Simulation summary

DFT (PBEsol) predicts that CaMgAgY in F-43m has a N(E) within ~0.2 eV of EF of 0.740 states/eV per atom and an average Fermi velocity of 3.987 10⁵ m/s.
r²SCAN+rVV10 predicts that Heusler GaNi2Ti in Fm-3m, cubic has a N(E) within ~0.2 eV of EF of 0.789 states/eV per atom and an average Fermi velocity of 2.910 10⁵ m/s.
DFT (PBEsol) predicts that IrPt in R-3m, rhombohedral has a N(E) within ~0.2 eV of EF of 1.232 states/eV per atom and an average Fermi velocity of 4.664 10⁵ m/s.
vdW-DF predicts that CN3TaZr3 in Pmm2, orthorhombic (remark: doubtful: the k-mesh, or the interpolation on it, may be too coarse) has a N(E) within ~0.2 eV of EF of 0.347 states/eV per atom.
hybrid DFT (HSE06) predicts that AlMoV2 in Ama2, orthorhombic has a N(E) within ~0.2 eV of EF of 0.570 states/eV per atom.
DFT (r2SCAN) predicts that AgAsCl6Cs in C2, monoclinic (remark: doubtful: the average over energy may be far from the value at the Fermi level itself, and can even change the other way) has a N(E) within ~0.2 eV of EF of 0.579 states/eV per atom.
HLE17 gives Cu3Au-type MnPt3 (-1.6% biaxial strain parallel to (110)) a N(E) within ~0.2 eV of EF of 0.837 states/eV per atom, an average Fermi velocity of 4.196 10⁵ m/s, a spin polarisation in the vicinity of the Fermi level of -10.03 % and a max. atomic spin moment ms of 4.290 Bohr magnetons. Experiment gives unstrained MnPt3 (Cu3Au type, Pm-3m) an ordered moment of 3.64 μB (for Mn).
hybrid DFT (HSE06) gives AgMgNiSc in F-43m, cubic a N(E) within ~0.2 eV of EF of 0.562 states/eV per atom, an average Fermi velocity of 6.445 10⁵ m/s, a Hill shear modulus of 30.23 GPa, a Young's modulus E in the Hill approximation of 81.28 GPa, a second-order elastic constant C11 of 118.0 GPa and a second-order elastic constant C12 of 71.77 GPa.
DFT (PBEsol) predicts that OsPt5 in Cmmm, orthorhombic has a N(E) within ~0.2 eV of EF of 1.292 states/eV per atom, a Hill shear modulus of 112.4 GPa, a Young's modulus E in the Hill approximation of 300.4 GPa, a VRH Poisson's ratio of 0.337, a longitudinal wave velocity of the polycrystalline aggregate of 4.583 km/s and a shear sound speed (polycrystalline) of 2.273 km/s.
DFT (PBEsol) predicts that Ge2LaMgPt in I-4m2, tetragonal (in the SrMgPtGe2 lattice) has a N(E) within ~0.2 eV of EF of 0.262 states/eV per atom, an intraband plasma frequency ωp (isotropic average) of 3.712 eV, an ab-plane unscreened plasma frequency of 3.873 eV, a Drude plasma frequency for light polarized along c of 3.368 eV, a ⟨ρλ⟩ (orientational average) of 23.24 10⁻¹⁶ Ω m² and a bulk resistivity × MFP, basal plane of 22.80 10⁻¹⁶ Ω m².
DFT (r2SCAN) predicts that GeIr in P63/mmc, hexagonal (in the IrSn lattice) has a N(E) within ~0.2 eV of EF of 0.468 states/eV per atom and an average Fermi velocity of 6.601 10⁵ m/s.
hybrid DFT (HSE06) predicts that C3GeSi4 in Pmm2, orthorhombic (under 6 GPa) (remark: doubtful: the cell isn't fully relaxed) has a N(E) within ~0.2 eV of EF of 0.088 states/eV per atom.
TPSS predicts that Al2AsGa2N5 in R3m, rhombohedral has a N(E) within ~0.2 eV of EF of 0.483 states/eV per atom.
r²SCAN-L predicts that CHf3N3Ti in Pmm2, orthorhombic (remark: doubtful: the k-mesh, or the interpolation on it, may be too coarse) has a N(E) within ~0.2 eV of EF of 0.333 states/eV per atom.
r²SCAN+D3(BJ)-ATM gives CdCsF6Li in P312, trigonal a N(E) within ~0.2 eV of EF of 1.075 states/eV per atom.
hybrid DFT (HSE06) gives GaSe2Y3 in Immm, orthorhombic (+2% biaxial strain parallel to (001)) a N(E) within ~0.2 eV of EF of 0.170 states/eV per atom, a strain energy of 8.083 meV per atom and a mean in-plane normal stress in the tension-positive convention of 2.575 GPa.